Q: What does r2SCAN+rVV10 give for LaIr4Sn3Sb9 (R3)?
A: The theoretical band gap is 0.4 eV.

Task: estimate the r²SCAN result for the (10-10) surface of W₂Be₃Si (P6₃/mmc, no. 194).
Answer: work function 5.0 eV